Calculated properties

Formula, Space group, Case, Method, Remark, Result
reaction AlH(CH3)2* → AlH(CH3)* + CH3* on Al-terminated γ-TiAl(110) precovered with 4.4 N(CH3)2 per nm², -, A = 1.37 nm², harmonic transition-state theory on optB88-vdW//rev-vdW-DF2, "the same calculation in rev-vdW-DF2 missed its lab check on clean surfaces' barriers; the layer rearranges into a higher form than its reference, and a lower one may exist; only an estimate, as no saddle converged; further bonds break past the saddle", "log10 of the reverse rate coefficient in s⁻¹ per surface site at 300 °C, for unit coverages of the reacting species -0.6; log10(sr) at 300 °C, with sr the reactive sticking coefficient without blocking by the layer -5.2"
HfF4(100) plus one HfF4 unit, -, "reaction Hf* + 4 F* + 3 Si(CH3)3(OCH3)(g) → HfF(OCH3)3(g) + 3 SiF(CH3)3(g) at the added Hf atom (originally bonded to 6 F), cell area 1.52 nm²", HSE06-D3(BJ)//r2SCAN+rVV10, r2SCAN+rVV10 missed its lab check on which materials etch, "overall reaction energy, normalised to the number of atoms removed 1.35 eV"
initially clean buckled-dimer Si(100)-p(2×2) with 13.5 F atoms added per nm², -, "one impact of a neutral 50 eV Ar atom, normally incident, aim offset 0.1 Å from the highest Si atom, line passing F (0.8 Å above the top) at 1.30 Å and F (0.6 Å above the top) at 1.50 Å, slab 0 K, depth origin at the host's highest atom, increasing downward, negative above", r2SCAN molecular dynamics, "one trajectory, not a mean", shortest projectile–atom distance in the 44.6 fs snapshot 2.58 Å; shortest projectile–atom distance in the 66.6 fs snapshot 2.37 Å; shortest projectile–atom distance in the 87.7 fs snapshot 2.75 Å; shortest projectile–atom distance in the 108.7 fs snapshot 3.39 Å
the aqueous cleavage of the Si-Ge bond of SiH(OH)2-GeH3 (a cluster model of SiGe) by NH2O⁻, -, "3 further explicit waters, etchant at 1 mol/L, associative path", ωB97M-V/SMD//B3LYP-D4, this method missed its lab check, "electronic energy change on forming the reactant complex from the isolated reactants -89.2 kJ/mol; electronic energy of transition state 1 (silicon–oxygen bond formation) referenced to the infinitely separated reactants -59.7 kJ/mol; relative electronic energy of the first intermediate (adduct, separated reactants = 0) -82.4 kJ/mol; electronic energy of the second transition state (Si–Ge bond breaking) with respect to the isolated reactants -72.0 kJ/mol; E_elec rel. to isolated reactants (2nd intermediate, bond broken, new group on centre) -110.3 kJ/mol; third-step (H transfer) transition-state electronic energy relative to the reactants at infinite separation -86.7 kJ/mol"
cubic BN, -, "defect pair of interstitial H and interstitial H (H_i–H_i), charge +1, spin 1/2, about C3v symmetry, nucleus: B with 2 H at 1.31 to 1.42 Å and 3 N at 1.50 to 1.51 Å, 1.31 Å from the atom with the most spin", hybrid DFT (HSE06), this charge is never the stable one; in a test radical the isotropic part was over 25% off the all-electron value, a_iso(¹¹B) 39.9 MHz; axial part b of the boron-11 hyperfine tensor (where A∥ = a + 2b) 26.1 MHz
V_Si near the nitrided SiO2/4H-SiC interface on the polar faces, -, "3.8 Å into the 4H-SiC from interface 2, the C face, (000-1), of 4H-SiC against nitrided SiO2, at a site bonded to 4 C", hybrid DFT (HSE06), one site in one model; shallow levels aren't counted; the defect moves or rebonds away from this site; its rebonding leaves an atom further out short of a bond, favoured charge state with the Fermi energy at the 4H-SiC VBM 2 e; q at EF = E_CBM (4H-SiC) -3 e
"hydroxylated HfO2(001) of the monoclinic phase, with 7.6 bridging OH groups per nm²", -, "reaction O-H* + TiCl4 → O-TiCl3* + HCl (first ligand exchange), simulation cell of area 1.06 nm²", rev-vdW-DF2//r2SCAN+rVV10, not checked against measurements, adsorption energy E_ads of the reactant (negative = exothermic) -1.81 eV; overall reaction energy ΔE (isolated reactants → isolated products) -0.99 eV; overall reaction energy at the most favourable site found (isolated reactants → isolated products) -1.34 eV; reaction energy from isolated reactants to adsorbed products (before desorption) -1.52 eV; desorption energy of the gaseous byproduct 0.53 eV
Ta, "Im-3m, no. 229", substitutional La atom (La_Ta), DFT (r2SCAN), not checked against measurements, La defect formation energy (reference: elemental bulk La) 2.39 eV
amorphous In-Ga-Zn oxide (In:Ga:Zn = 4:1:1), -, "O atom (of a hydroxyl; neighbours In at 2.16 Å (which has 6 O), In at 2.32 Å (6 O), In at 2.48 Å (6 O); H at 0.983 Å; 0.98 Å from the defect) at interstitial H (charge -1; as a hydroxyl; nearest metals In at 2.5 Å, In at 2.5 Å, Zn at 2.5 Å, In at 2.8 Å and In at 3.0 Å)", HSE06 ΔSCF on r2SCAN geometries, "a learned potential made the glass; metals trap two of the electrons, and in HSE06 such forms are almost never as stable as charge +1; includes a lasting rearrangement of the glass; without the cell's charged background, about 0.2 eV higher per unit of positive charge", "O 1s chemical shift in binding energy, referenced to the average of all O sites in the defect-free film 1.09 eV"
zero-bias junction of FE Hf0.5Zr0.5O2(001) (Pca2_1) with Ti-terminated TiN(111) on both sides, -, "8 cation planes thick, ordered alloy, rock-salt TiN strained to fit the film, abrupt single-domain model, polarization counted from cubic fluorite, with Mo in place of the metal of the electrode's first plane at its top interface, polarized away from the top interface, at the interface that the polarization points toward", r2SCAN+rVV10, not checked against measurements; the film became distorted at an interface; the film reconstructed here, 2D density of O(film)···Ti(electrode) close contacts 22.7 per nm²; minimum O(film)–Ti(electrode) interatomic distance d_min 2.08 Å; average O(film)–Ti(electrode) contact distance 2.18 Å; 2D density of Hf(film)···Ti(electrode) close contacts 12.6 per nm²; minimum Hf(film)–Ti(electrode) interatomic distance d_min 2.86 Å; average Hf(film)–Ti(electrode) contact distance 3.28 Å
O vacancy near the SiO2/Si(001) interface (model 3), -, "5.7 Å into the amorphous SiO2 from interface 1, total charge +1, reaction: Si-H-Si → Si-Si + H on a nearby anion", HSE06 + transition-state theory with a kT/h prefactor, one path at one site in one model; not checked against measurements, "log10 of the ZPE-corrected forward rate constant in s⁻¹ at 125 °C -18.0; log10 of the ZPE-corrected forward rate constant in s⁻¹ at 400 °C -5.1; log10 k_−1 (k_−1 in s⁻¹, reverse step, ZPE-corrected) at 125 °C -8.3; log10 k_−1 (k_−1 in s⁻¹, reverse step, ZPE-corrected) at 400 °C 0.6"
H at an interstitial site in amorphous In-Ga-Zn oxide (In:Ga:Zn = 1:1:4 at. ratio), -, "charge +1, hydroxyl O bonded to Zn at 2.03 and 2.12 Å and In at 2.14 Å, next O at 1.67 Å from H", DFT (r2SCAN), a learned potential made the glass; this method's wavenumbers just missed their lab check, calculated harmonic O-H stretch frequency 3083 cm⁻¹; oxygen–hydrogen bond length 0.995 Å; H Bader charge 0.61 e